DFT results

## Ta2ZrHfTe8 (P-3m1)
rVV10 results
density of states within about 0.4 eV of the Fermi level: 0.502 states/eV per atom

## L21 InCu2Dy
r²SCAN results
density of states within about 0.4 eV of the Fermi level: 1.322 states/eV per atom
spin polarisation near the Fermi level: -74.66 %
largest spin moment on one atom: 4.774 μB

## CuIr2Sc3 (Cmmm)
LDA results
density of states within about 0.4 eV of the Fermi level: 0.534 states/eV per atom

## Ti2NbSn (Ama2)
r²SCAN results
density of states within about 0.2 eV of the Fermi level: 1.463 states/eV per atom

## SnZrHf2S8 (C2/m), two-dimensional crystal, 1 ML
LDA results
remark: doubtful: it includes the strain energy of another functional's geometry
formation energy: -1.40 eV per atom

## InAlN2 (P4/mmm)
LDA results
shear modulus (Hill average): 147.7 GPa
Young's modulus (Hill average): 362.1 GPa
Poisson's ratio (Hill average): 0.225
longitudinal speed of sound in a polycrystal: 7.905 km/s
transverse speed of sound in a polycrystal: 4.707 km/s
elastic Debye temperature: 706.9 K

## MnKTe2 (100) surface (I-4m2), slab thickness = 4.3 Å
GGA-PBEsol results
magnetic moment: 1.00 μB per atom

## Rh3Ir3Pu2B4 (P6/mmm), yttrium replacing plutonium (next to 6 B, 2 Pu and 12 Rh), 1 out of 4
PBEsol+SOC results
density of states within about 0.4 eV of the Fermi level: 0.867 states/eV per atom
net spin moment of the cell: 13.2 μB
largest spin moment on one atom: 4.450 μB
largest orbital moment on one atom, in size: 3.257 μB

## 4H(b)-TaSe2, antimony replacing selenium (site 2 of 2), 1 out of 32
r2SCAN+D3(BJ) results
lattice constant a: 3.468 Å
lattice constant c: 25.29 Å
change in volume per atom: 0.383 %

## Y6P5As (C2/m)
r²SCAN results
formation energy: -1.88 eV per atom

## GaCd2AgSe4 (I-42m), aluminum replacing gallium, 1 out of 5
r²SCAN results
lattice constant a: 6.081 Å
lattice constant c: 11.60 Å
mean distance from the doped site to its 4 nearest neighbours: 2.399 Å
change in volume per atom: -0.104 %

## Pd7Mn3 (100) surface (C2/m), slab thickness = 20.3 Å
GGA-PBEsol results
remark: not the ground state
work function: 4.51 eV